Calculated properties

With r2SCAN, we obtain for Pt in Fm-3m (tensile axis ∥ [100], all other σ<sub>ij</sub> = 0) (remark: a lower, probably false magnetic state was set aside) a distance between the Pt-Pt neighbours that the load stretches most (at 0% tensile strain) of 2.786 Å, a distance between the Pt-Pt neighbours that the load stretches most (at 1% tensile strain) of 2.794 Å, a distance between the Pt-Pt neighbours that the load stretches most (at 2.5% tensile strain) of 2.807 Å and a distance between the Pt-Pt neighbours that the load stretches most (at 5% tensile strain) of 2.831 Å.